Computed values

amorphous oxide of Ga and Zn in the atomic ratio 1:1, O atom (bonded to 1 Ga and 3 Zn; 3.30 Å from the defect) at interstitial H (charge -1; as a hydroxyl; nearest metals Zn at 2.4 Å, Ga at 2.5 Å, Ga at 2.6 Å, Zn at 2.6 Å and Ga at 2.9 Å) by LAK on r2SCAN geometries (remark: such values missed their lab check; a learned potential made the glass; metals trap two of the electrons) → quadrupole coupling C_Q of ¹⁷O -1.50 MHz
amorphous In-Zn oxide (In:Zn = 5:1), O atom (bonded to 4 In at 2.18 to 2.28 Å) (the lower in coupling of 2 such), defect-free, quenched sample 6 by DFT (r2SCAN) (remark: such values missed their lab check; a learned potential made the glass) → quadrupole coupling C_Q of ¹⁷O -2.84 MHz, field-gradient asymmetry η 0.40
amorphous oxide of Ga and Zn in the atomic ratio 5:1, O atom (bonded to 2 Ga and 1 Zn; 3.42 Å from the defect) at an O vacancy (charge 0; the missing O was bonded to 2 Ga and 1 Zn; nearest metals Ga at 1.3 Å, Zn at 1.8 Å, Ga at 2.4 Å, Ga at 2.9 Å and Zn at 3.5 Å) by HSE06 on r2SCAN geometries (remark: such values missed their lab check; a learned potential made the glass) → quadrupole coupling C_Q of ¹⁷O 5.58 MHz
amorphous oxide of In and Ga in the atomic ratio 2:1, O atom (bonded to 2 In and 1 Ga; 2.59 Å from the defect) at an O vacancy holding one H (charge +1; as H on metal; the missing O was bonded to 2 In and 1 Ga; nearest metals Ga at 1.9 Å, In at 2.1 Å, In at 2.4 Å, Ga at 3.0 Å and In at 3.1 Å) by DFT (r2SCAN) (remark: such values missed their lab check; a learned potential made the glass) → quadrupole coupling C_Q of ¹⁷O 2.91 MHz, field-gradient asymmetry η 0.29
amorphous oxide of In and Ga in the atomic ratio 1:5, O atom (bonded to 1 In and 3 Ga; 3.92 Å from the defect) at an O vacancy holding one H (charge -1; as H on metal; the missing O was bonded to 1 In and 2 Ga; nearest metals Ga at 1.7 Å, In at 1.9 Å, Ga at 2.1 Å, Ga at 3.1 Å and Ga at 3.6 Å) by HSE06 on r2SCAN geometries (remark: such values missed their lab check; a learned potential made the glass; metals trap two of the electrons, and in HSE06 such forms are almost never as stable as charge +1) → quadrupole coupling C_Q of ¹⁷O -2.42 MHz
amorphous oxide of Ga and Zn in the atomic ratio 2:1, O atom (bonded to 2 Ga and 1 Zn at 1.84 to 2.02 Å), non-defective cell, melt-quench realization 6 by HSE06 on r2SCAN geometries (remark: such values missed their lab check; a learned potential made the glass) → quadrupole coupling C_Q of ¹⁷O 5.20 MHz
amorphous In-Ga-Zn-O (In:Ga:Zn = 2:1:2), O atom (bonded to 2 In and 2 Zn; 2.67 Å from the defect) at an O vacancy (charge 0; the missing O was bonded to 2 In, 1 Ga and 1 Zn; nearest metals Zn at 1.5 Å, Ga at 1.6 Å, In at 2.7 Å, In at 2.7 Å and Zn at 3.2 Å) by DFT (r2SCAN) (remark: such values missed their lab check; a learned potential made the glass; the sign means little, as η is near 1) → quadrupole coupling C_Q of ¹⁷O -1.56 MHz, field-gradient asymmetry η 0.96
amorphous In-Ga-Zn-O (In:Ga:Zn = 10:1:1), O atom (bonded to 3 In and 1 Zn at 2.03 to 2.21 Å), non-defective cell, melt-quench realization 7 by HSE06 on r2SCAN geometries (remark: such values missed their lab check; a learned potential made the glass) → quadrupole coupling C_Q of ¹⁷O 2.26 MHz